Simulation summary

formula & symmetry & case & method & calculated largest energy gap near the Fermi level [eV] & calculated energy gap between occupied and unoccupied states [eV] \\
\hline
K4Ru2OCl10 & I4/mmm & Se substituting for Cl (1-fold site), 1 in 20 & r2SCAN+D3(BJ)-ATM & 0.509 & 0.509 \\
ordered Mg$_{0.25}$Zn$_{0.75}$S$_{0.25}$Te$_{0.75}$ & Amm2 & P$_\text{S}$ center, substituted fraction x = 1/4 & r2SCAN+D3(BJ) & 1.187 & 0.000 \\